Computed values

interstitial chlorine in amorphous indium zinc oxide (In:Zn = 1:2), charge -1, as a chloride ion, with Cl bonded to Zn at 2.33 Å, Zn at 2.51 Å, Zn at 2.66 Å by DFT (r2SCAN) (remark: a learned potential made the glass) => highest harmonic vibrational frequency of the defect atoms (host fixed) 265 1/cm, net Bader charge of that chlorine atom -0.69 e
F_O defect in a-In-Ga-Zn-O with a cation ratio of In:Ga:Zn = 1:4:1, charge -1, as a fluoride ion, with two electrons trapped near it, with F bonded to Ga at 1.95 Å, Ga at 2.16 Å, In at 2.37 Å by DFT (r2SCAN) (remark: a learned potential made the glass) => highest harmonic vibrational frequency of the defect atoms (host fixed) 385 1/cm, net Bader charge of that fluorine atom -0.81 e